Crystal & Symmetry & System & Functional & Remark & Result \\
\hline
the reaction Rh(C2H4)2Cp(g) + 9/2 N2H4(g) → Rh(s) + 9 HCN(g) + 11 H2(g) & - & - & optB88-vdW//rev-vdW-DF2 & this method missed its lab check, putting depositions too far uphill & electronic energy change of the reaction, ΔE 9.04 eV; reaction free energy at 200 °C with each gas at 1 bar -3.45 eV; reaction free energy at 300 °C with each gas at 1 bar -5.45 eV; reaction free energy at 400 °C with each gas at 1 bar -7.48 eV \\
amorphous phase of InGaZnO4 (270 K/ps quench) & - & O atom (bonded to 1 In, 1 Ga and 1 Zn; 3.53 Å from the defect) at an O vacancy holding two H (charge +2; as one H on metal and a hydroxyl; the missing O was bonded to 3 Zn; nearest metals Zn at 1.8 Å, Zn at 2.2 Å, Zn at 2.5 Å, Zn at 3.2 Å and In at 3.7 Å) & r2SCAN & such values missed their lab check; a learned potential made the glass & C_Q(¹⁷O) 4.04 MHz; η (EFG) 0.47 \\
amorphous mixed oxide of indium, gallium and zinc in the atomic proportions 1:2:1 & - & O atom (bonded to 1 In, 1 Ga and 1 Zn; 2.81 Å from the defect) at an O vacancy holding one H (charge -1; as H on metal; the missing O was bonded to 1 In, 2 Ga and 1 Zn; nearest metals Zn at 1.8 Å, In at 2.2 Å, Ga at 2.4 Å, Ga at 3.1 Å and Zn at 3.4 Å) & r2SCAN & not checked against measurements; a learned potential made the glass; it may ionize in a larger cell; metals trap two of the electrons, and in HSE06 such forms are almost never as stable as charge +1; without the cell's charged background, about 0.2 eV higher per unit of positive charge; with the core hole its sign may differ & initial-state chemical shift of the O 1s binding energy from its mean in the defect-free film -0.05 eV; initial-state O 1s core-level shift (CLS) from the same atom's binding energy in the pristine structure 0.25 eV \\
organosilicate glass (SiCOH) in porous form (methyl:Si = 2:3, cell formula Si27C18O45H54) & - & reaction Si-CH3 + HF → Si-F + CH4 of one molecule with one Si-CH3 bond, a single typical 1.84 Å bond between the attacked Si (bound to 3 O, 1 C) and the leaving C (bound to 3 H, 1 Si, angles to the bond 110°, 111°, 112°) & PBE0-D3(BJ) on r2SCAN+rVV10 geometries & the same calculation in r2SCAN+rVV10 missed its lab check on reaction energies; the glass is a bond-switching model & reaction energy (relative to the gas-phase molecule and pristine glass, by-product in the gas phase, negative if exothermic) -1.43 eV \\
GaAs & F-43m & coherent twin boundary on (111), a rotation twin, with 2×10²⁰ free holes per cm³ & PBEsol on r2SCAN geometries & not checked against measurements & fault energy per unit area 22.4 mJ/m² \\
the reactant complex of the gas-phase abstraction SnCl4 + SiH3 → SnCl3 + SiH3Cl & - & doublet & ωB97X-D3(BJ) & - & entropy difference ΔS vs. free reactants (298 K, 1 bar) -134.2 J/(mol K); Sn–Si bond length (additional bond between the reactants) 2.85 angstrom; MBO(Sn–Si) for the additional bond between reactants 1 and 2 0.43; q_Hirshfeld (first reactant fragment) -0.13 e; α minus β electron population on the first reactant's atoms 0.46 \\
zinc-blende indium(III) phosphide & F-43m & Nb_In defect, charge state 0, 2 unpaired spins & HSE06 (partly with r2SCAN force constants) + T-matrix and Boltzmann transport & the same calculation in r2SCAN missed its lab check; leaves out scattering by the defect's spin or reorientation; from a small supercell, whose images affect the defect strongly & 300 K lattice thermal conductivity at a defect density of 1E17 cm-3 71.7 W/mK; kL (300 K, defect conc. 1e18 cm⁻³) 71.1 W/mK; lattice thermal conductivity at 300 K for a defect concentration of 1 × 10¹⁹ cm⁻³ 66.3 W/mK; lattice contribution to the thermal conductivity at 300 K with 1 × 10²⁰ defects per cm³ 44.5 W/mK; κph (T = 300 K, n_def = 1 × 10²¹ cm⁻³) 19.6 W/mK \\
SiCl3N(C(CH3)(NCH3))(CH3)(ads) on Ni2Si(100) with Ni surface termination (δ phase, axis convention b < a < c) & - & - & r2SCAN+rVV10//rev-vdW-DF2 & the same calculation in rev-vdW-DF2 missed its lab check on binding energies; a lower, chelated state may have been missed; some starts fell apart, so it may be short-lived & adsorption free energy in the harmonic approximation at 200 °C and 10 Pa -0.19 eV; adsorption free energy in the harmonic approximation at 300 °C and 10 Pa 0.12 eV; adsorption free energy in the harmonic approximation at 400 °C and 10 Pa 0.43 eV \\
amorphous indium zinc oxide with an atomic In:Zn ratio of 1:2 & - & Zn atom (bonded to 5 O; to 4 O without the defect; 2.59 Å from the defect) at interstitial H (charge -1; as a hydroxyl; nearest metals Zn at 2.3 Å, Zn at 2.6 Å, Zn at 2.6 Å, Zn at 2.6 Å and Zn at 2.7 Å) & r2SCAN & not checked against measurements; a learned potential made the glass; it may ionize in a larger cell; metals trap two of the electrons, and in HSE06 such forms are almost never as stable as charge +1; without the cell's charged background, about 0.2 eV higher per unit of positive charge; with the core hole its sign may differ & initial-state chemical shift of the Zn 1s binding energy from its mean in the defect-free film -0.10 eV; initial-state Zn 1s core-level shift (CLS) from the same atom's binding energy in the pristine structure -0.30 eV \\
one Sb atom on free-standing monolayer 1T-TiS2 with two S vacancies, one in each face and as close as they can be & - & - & HSE06+rVV10 on r2SCAN+rVV10 geometries & not checked against measurements; the empty opening is metastable & Eb for penetration through the sheet, from the landing site 1.09 eV \\
monoclinic (P21/c) ZrO2 with Sr on 3.12% of the cation sites and Mo on 3.12% of the cation sites & - & stress-free, one quasi-random Zr30SrMoO64 cell & HSE06 & - & tr(ε^S)/3 (static, relative) 20.5; minimum principal static dielectric constant (clamped, constant strain) 16.8; intermediate principal clamped static permittivity ε^S 21.4; largest principal static dielectric constant at fixed strain 23.5 \\
CHCHCC* → CCHCC* + H* on Al/Co-terminated CoAl(110) & - & - & optB88-vdW//rev-vdW-DF2 & the same calculation in rev-vdW-DF2 missed its lab check & forward barrier Ea,fwd, referenced to the adsorbed reactant 0.63 eV \\
aqueous-phase reaction between HF and SiF(SiH3)3 forming SiF2(SiH3)2 and SiH4 & - & 1 M undissociated species in pure water, implicit solvent only & ωB97M-V/C-PCM//B3LYP-D4 & checked against only a few measurements & Gibbs free energy of reaction at 25 °C -131.6 kJ/mol \\
ZnO (wurtzite), Al content 8.33% of cation sites, compensating cation vacancies 4.17% of cation sites & - & zero stress, one Zn42Al4O48 special quasirandom structure (SQS), single-domain & r2SCAN & the same calculation in r2SCAN+rVV10 missed its lab check & piezoelectric tensor component d33 12.1 pm/V; piezoelectric tensor component d31 -5.8 pm/V; piezoelectric tensor component d15 -12.3 pm/V; film piezoelectric modulus d33,f under substrate clamping, along c 6.32 pm/V \\
an O vacancy near the interface of amorphous Al2O3 on bixbyite In2O3(001) & - & 4.7 Å into the bixbyite In2O3 from interface 1, total charge 0, reaction: the O vacancy + H2 → 2 H on its cations & r2SCAN+rVV10 + transition-state theory with a kT/h prefactor & one path at one site in one model; an end point may not be fully relaxed; not checked against measurements & log10 k_−1 (k_−1 in s⁻¹, reverse step, ZPE-corrected) at 125 °C -2.8; log10 k_−1 (k_−1 in s⁻¹, reverse step, ZPE-corrected) at 400 °C 3.8 \\
wurtzite ZnO with Be on 25% of the cation sites & - & (0001) film at +2% biaxial strain, one quasi-random Zn36Be12O48 cell, single domain & LDA & the same calculation in r2SCAN+rVV10 missed its lab check & effective piezoelectric coefficient d33,f of a clamped film along the film normal 6.50 pm/V \\
reaction HiPr-amd* → iPr-amd* + H* on Al/Ni-terminated NiAl(110) & - & HiPr-amd: N,N'-diisopropylacetamidine, iPr-amd: N,N'-diisopropylacetamidinate & RPBE//rev-vdW-DF2 & not checked against measurements & reaction energy relative to isolated adsorbed species, without coadsorbate interactions 0.30 eV \\
one Cs atom on free-standing graphene with a six-atom hole (one ring) whose 6 rim atoms each carry one F & - & where it lands & r2SCAN+rVV10 & - & Bader partial charge of cesium 0.94 e; shortest Cs–F distance d_min 2.95 angstrom; shortest Cs–C distance d_min 3.37 angstrom \\
wurtzite zinc(II) oxide & P63mc & As_Zn defect, defect charge +3, concentration 1e20 cm⁻³, carrier-phonon scattering not included & PBEsol (partly with r2SCAN force constants) + T-matrix and Boltzmann transport & the same calculation in r2SCAN missed its lab check on dopants that give free carriers & average phonon-defect relaxation rate 1/τ at 1.5 THz, mass mismatch only 0.024 ns⁻¹; average phonon-defect relaxation rate 1/τ at 2 THz, mass mismatch only 0.10 ns⁻¹; average phonon-defect relaxation rate 1/τ at 3 THz, mass mismatch only 1.3 ns⁻¹; average phonon-defect relaxation rate 1/τ at 4 THz, mass mismatch only 1.4 ns⁻¹ \\
Si-doped monoclinic HfO2 (P21/c) with 6.25% of cation sites substituted & - & epitaxial constraint: polar phase (111), biaxial strain +1%, orientation of lowest energy for this phase, 1 SQS, Hf30Si2O64 & r2SCAN+rVV10 & the monoclinic phase is strongly distorted & calculated density 9.621 g cm⁻³; effective frequency of the polar phonons 259 cm-1 \\
N substituting for one Al atom at a depth of 4.0 Å in Al-terminated Al3Ti(110) & - & N does not stay on-site when relaxed & rev-vdW-DF2 & - & vertical position of N above the clean surface's outermost atoms -2.55 angstrom; off-center displacement of N 1.97 angstrom; nearest-neighbor N–Ti distance 1.95 angstrom; nearest-neighbor N–Al distance 2.05 angstrom; net charge on nitrogen (Bader partitioning) -2.07 e; maximum displacement of the host atoms 0.18 angstrom \\
amorphous Al2O3 surface with 7.2 F atoms per nm² & - & reaction Ru(tmm)(CO)3 → Ru(tmm)(CO)2* + CO (Ru(tmm)(CO)3 = tricarbonyl(trimethylenemethane)ruthenium), 1.11 nm² periodic slab model & HSE06-D3(BJ)//r2SCAN+rVV10 & r2SCAN+rVV10 missed its lab check on barriers; one patch of a glass that a learned potential made; the slab has a lower form & activation energy Ea referenced to the adsorbed state 1.74 eV; ΔETS (vs. separated reactants) 0.62 eV \\
CuAl2 & I4/mcm & free-standing 0.99 nm thick (110) film, 9 atomic layers, both faces Al-terminated and cut 1.35 Å above the next Al layer, 300 K, current along [1-1-1] & PBEsol on rescaled r2SCAN geometries & not checked against measurements & ballistic conductance per unit width for a Fermi level shift of -0.2 eV 12.9 G₀/nm; ballistic conductance per unit width for a Fermi level shift of -0.1 eV 12.1 G₀/nm; ballistic conductance per unit width for a Fermi level shift of +0.1 eV 12.7 G₀/nm; ballistic conductance per unit width for a Fermi level shift of +0.2 eV 11.0 G₀/nm \\
gas-phase reaction SiH3I → SiH2 + HI & - & - & ωB97M-V//PBE0-D3(BJ) & not checked against measurements & ΔrH(298 K) 296.2 kJ/mol \\